With LDA (VWN), we obtain for a (0001) slab of lutetium oxyfluoride (LuOF) (space group R-3m) (slab thickness = 6.2 Å) (remark: doubtful: it includes the strain energy of another functional's geometry) a γ_surf of 1.39 J/m2. Calculations on ScGeBiTe4 (space group R3m) with HSEsol yield a calculated direct band gap of 1.189 eV. With SevenNet-l3i5 (machine-learned potential), we obtain for Sc2InAl2N5 (space group C2/m) a bulk modulus B0 of 186 GPa. With PBE+D3(BJ), we obtain for TaNbMo2O11 (space group R3m) a cell volume per atom of 15.6 Å³/atom. Calculations on a (110) slab of alpha-molybdenum monoboride (slab thickness = 5.5 Å) with GGA-PBEsol yield a WF of 4.82 eV. Calculations on a (11-20) slab of ScGaN2 (space group P3m1) (slab thickness = 8.5 Å) with PET-OMAD-S (machine-learned potential) yield a γ_surf of 1.41 J/m2. Calculations on a 2D sheet of thallium iodide (TlI) (space group Cmcm) (number of layers: 3) with DFT-LDA yield a cleavage energy Ecl of 0.39 J/m2. Calculations on a (10-10) slab of zirconium monosulfide (ZrS) (space group P6_3/mmc) (slab thickness = 5.8 Å) with DFT-LDA yield a WF of 3.87 eV.